Compound, Case, Functional, Remark, Thermochemical reaction threshold ΔE(0 K) [eV]
gas-phase dissociative ionization e⁻ + SiBr(NMe2) → SiBr + NMe2⁺ + 2 e⁻, -, CCSD(T)//ωB97X-D3(BJ), "not checked against measurements; a ground state's spin is unsure; the ion is taken intact, though it has a lower isomer", 12.98
gas-phase dissociative ionization e⁻ + HfF2(NMe2) → HfF2 + NMe2⁺ + 2 e⁻, -, r2SCAN-D4//ωB97X-D3(BJ), "not checked against measurements; the spin-orbit correction may lower a closed shell slightly too much; a ground state's spin is unsure; the ion is taken intact, though it has a lower isomer", 12.65
electron-impact dissociative attachment of SiF3(NH2) gas forming SiF2(NH2) and F⁻, -, CCSD(T)//ωB97X-D3(BJ), not checked against measurements, 3.75
the gas-phase dissociative ionization e⁻ + SiF2(OiPr) → SiF2⁺ + OiPr + 2 e⁻, -, B2GP-PLYP-D3(BJ)//ωB97X-D3(BJ), not checked against measurements, 13.65
gas-phase dissociative ionization e⁻ + FeCp(SiH3)(CO) → FeCp(SiH3)⁺ (rearranged) + CO + 2 e⁻, -, PBE0-D3(BJ)//ωB97X-D3(BJ), not checked against measurements, 8.26
gas-phase dissociative electron attachment e⁻ + Al(hfac) → Al⁻ + hfac, hfac: hexafluoroacetylacetonato, r2SCAN-D4//ωB97X-D3(BJ), not checked against measurements, 4.60
the gas-phase ion-pair formation e⁻ + RhCp(N2) → RhCp⁻ + N2⁺ + e⁻, -, B2GP-PLYP-D3(BJ)//ωB97X-D3(BJ), not checked against measurements; a ground state's spin is unsure, 15.86
SiFCl2⁺ + H + 2e⁻ channel in electron ionization of gaseous SiHFCl2, -, CCSD(T)//ωB97X-D3(BJ), not checked against measurements, 12.17
gas-phase dissociative ionization e⁻ + toluene → CH2Ph + H⁺ + 2 e⁻, -, PBE0-D3(BJ)//ωB97X-D3(BJ), -, 17.31
gas-phase dissociative electron attachment e⁻ + SnEt4 → SnEt3⁻ + C2H5, -, PBE0-D3(BJ)//ωB97X-D3(BJ), not checked against measurements, 1.13
gas-phase ion-pair formation e⁻ + HfMe(NMe2) → Hf(NMe2)⁺ + CH3⁻ + e⁻, -, CCSD(T)//ωB97X-D3(BJ), not checked against measurements; the spin-orbit correction may lower a closed shell slightly too much; spin-contaminated, 8.93
electron-impact dissociative attachment of MoH2F4 gas forming MoHF4 and H⁻, -, PBE0-D3(BJ)//ωB97X-D3(BJ), not checked against measurements, 0.90